Simulation summary

## SiGe3N4O2 (space group P1)
SevenNet-0 (machine-learned potential) results
G$_{Hill}$: 59.98 GPa
modulus of elasticity (Hill average): 145.3 GPa
largest normal-mode wavenumber at the simulation cell's Brillouin-zone center: 925.1 1/cm
ΔH$_{mix}$ relative to Si$_{2}$N$_{2}$O (Cmc21) and Ge$_{2}$N$_{2}$O (Cmc21): 2.102 meV atom⁻¹
Poisson's ratio (Hill): 0.211
isotropic aggregate V$_{P}$: 6.364 km/s

## (110)-oriented C1b MnPtSb surface, d$_{slab}$ = 10.9 Å
PBEsol results
net magnetic moment μ: 1.34 μB per atom

## ZrTiO4 (space group P2/c), (001) surface, 12.7 Å film
SevenNet-0 (machine-learned potential) results
surface energy per unit area: 0.93 J m-2

## W6Mo (space group C2/m)
PBEsol results
calculated electronic band gap: 0.00 eV

## YSb2O4Br (space group P4/mmm)
PBEsol results
calculated electronic band gap: 0.59 eV

## Al-Cu compound AlCu (space group C2/m, No. 12)
PBE results
formation energy from the elements: -0.13 eV/atom
experiment: AlCu (η2, C2/m): formation enthalpy = -39.9 kJ/mol

## Sr$_{5}$Si$_{2}$Se (space group P4/mmm, No. 123), neutral vacancy on the Si sublattice, 32-atom cell, chemical potentials of the pure elements
PET-MAD-S 1.6 (machine-learned potential) results
defect formation enthalpy ΔH$_{f}$: 0.36 eV

## calcium platinum oxide (CaPt$_{3}$O$_{4}$) (space group Pm$\bar{3}$n, No. 223)
PBE results
volume: 12.5 A^3/atom

## ordered CoGe$_{0.25}$Si$_{0.75}$ (space group R3, No. 146)
PBEsol results
length of lattice vector a: 6.256 Å
c-axis length: 7.712 Å

## (10$\bar{1}$0)-oriented wurtzite mercury sulfide surface (space group P6$_{3}$mc, No. 186), d$_{slab}$ = 7.4 Å
PBE results
ionization potential (IP): 5.58 eV
experiment: HgS (phase not stated): ionisation energy = 5.9 eV (photoelectric threshold)

## MoSiC$_{2}$ (space group P6$_{3}$mc, No. 186), As atom occupying a C lattice site (next to 3 Mo and 1 Si), 1-in-16 replacement
r2SCAN results
energy of substitution: -0.42 eV

## niobium molybdenum sulfide (NbMoS$_{4}$) (space group Pmma, No. 51), Sb atom occupying a Nb lattice site, 1-in-4 replacement
PBE+D3(BJ) results
average DOS within approximately ±0.4 eV of the Fermi level: 0.390 states/eV per atom

## Ta3Ti (space group Fm-3m), (110) surface, 9.3 Å film
PET-OMAD-S (machine-learned potential) results
surface energy per unit area: 2.32 J m-2

## PbSn$_{4}$SeTe$_{4}$ (space group Fmm2, No. 42), Sb atom occupying a Te lattice site (site 2 of 4), 1-in-12 replacement
revPBE results
remark: doubtful
total magnetization of the cell: 0.413 Bohr magnetons
largest atomic spin magnetic moment: 0.063 Bohr magnetons

## tetragonal strontium titanate
PBE results
length of lattice vector a: 5.555 Å
c-axis length: 7.893 Å
experiment: a = 5.51, c = 7.798 Å (tetragonal, below 105 K)

## (100)-oriented ordered Sc$_{0.75}$Ga$_{0.25}$N surface (space group I4/mmm, No. 139), d$_{slab}$ = 4.5 Å
HSE06 results
E$_{vac}$ − E$_{CBM}$: 1.86 eV

## (11$\bar{2}$0)-oriented GaAlAsSb surface (space group P3m1, No. 156), d$_{slab}$ = 6.3 Å
PBEsol results
surface energy per unit area: 0.55 J m-2

## Al$_{7}$SnTe$_{2}$Se$_{2}$S$_{4}$ (space group Cm, No. 8), distant dopant pair
PBE+D3 results
calculated widest DOS gap near the Fermi level E$_{F}$: 0.418 eV
calculated HOMO-LUMO energy gap ΔE$_{HL}$: 0.418 eV

## (110)-oriented ordered Sn$_{0.5}$Si$_{0.5}$O$_{2}$ surface (space group C222$_{1}$, No. 20), d$_{slab}$ = 10.2 Å
PBEsol results
surface energy per unit area: 0.45 J m-2

## WGeSi, (001)-oriented slab, ~12 Å slab cut parallel to {101} of the tetragonal parent structure, with Ta occupying the outermost Ge sites
PBEsol results
work function φ: 3.70 eV

## chromium(III) chloride (CrCl$_{3}$) (space group C2/m, No. 12), two-dimensional structure, 2L
HSE06 results
net magnetic moment μ: 0.75 μB per atom

## Ta3Nb3CN2 (space group P3)
PBE results
remark: doubtful: it includes the strain energy of another functional's geometry
formation energy from the elements: -0.94 eV/atom

## iridium (Ir), (001) face, d$_{slab}$ = 9.7 Å
PBE results
avg. NN distance r$_{NN}$: 2.677 Å
film thickness (nucleus to nucleus): 7.573 Å
separation of the closest pair of atoms: 2.662 Å

## arsenic triiodide (AsI$_{3}$) (space group P$\bar{3}$1m, No. 162), two-dimensional structure, 4L
LDA results
calculated electronic band gap: 1.83 eV
experiment: bulk AsI3 (R-3): band gap = 2.54 eV (single crystal, linear extrapolation to 0 K)

## perovskite rubidium manganese fluoride
HSE06 results
remark: not the ground state
net magnetic moment μ: 1.00 μB per atom

## Zr$_{3}$GeO$_{8}$ (space group I$\bar{4}$2m, No. 121)
PBEsol results
formation energy from the elements: -3.10 eV/atom

## yttrium zirconium chloride (YZrCl$_{2}$) (space group R3m, No. 160), two-dimensional structure, thickness 1 layer
r²SCAN+D3(BJ) results
cleavage energy E$_{cl}$: 0.27 J m-2

## Ga$_{6}$AsP$_{3}$Sb$_{2}$ (space group P1, No. 1)
r²SCAN+D3(BJ) results
remark: doubtful: it includes the strain energy of another functional's geometry
ΔH$_{mix}$ relative to Ga$_{3}$As$_{2}$Sb (Imm2) and Ga$_{3}$P$_{2}$Sb (Imm2): 1.336 meV atom⁻¹

## (10$\bar{1}$0)-oriented wurtzite magnesium telluride surface, d$_{slab}$ = 8.0 Å
PBE+D3(BJ) results
remark: doubtful: it includes the strain energy of another functional's geometry
surface energy per unit area: 0.42 J m-2

## AlB$_{2}$P$_{3}$ (space group Cmc2$_{1}$, No. 36), neutral P antisite on the B site, 72-atom cell, chemical potentials of the pure elements
MACE-MPA-0+D3(BJ) (machine-learned potential) results
defect formation enthalpy ΔH$_{f}$: 1.09 eV

## Na2LiF3 (space group P-3m1), Mg substituting for Li, 1 in 4
LDA results
calculated widest DOS gap near the Fermi level E$_{F}$: 5.495 eV
calculated HOMO-LUMO energy gap ΔE$_{HL}$: 0.000 eV

## (110)-oriented ordered Mg$_{0.8}$Zn$_{0.2}$O surface (space group C2/m, No. 12), d$_{slab}$ = 11.3 Å
PBEsol results
surface energy per unit area: 2.40 J m-2